Computed values

Formula, Case, Functional, Remark, net number of Pt atoms deposited per unit area per cycle at 100 °C [atoms/nm²], net number of Pt atoms deposited per unit area per cycle at 200 °C [atoms/nm²], net number of Pt atoms deposited per unit area per cycle at 300 °C [atoms/nm²]
Pt(acac)2/SiH(CH₃)₃ thermal ALD process for Pt on Pt(111), "doses: 10 Pa for 2 s then 100 Pa for 10 s, with 5 s purges, acac: acetylacetonate", a mean-field microkinetic model on r2SCAN+rVV10//rev-vdW-DF2 (worse than guessing on published processes), "this model missed its lab check; the model has no sink for the precursor's carbon, so any that stays limits growth; saturation is unsure, as dense layers rebuild the surface; no growth of Pt, with solid C favoured; that may be false, as this functional puts deposition too far uphill", 0.00, 0.00, 0.011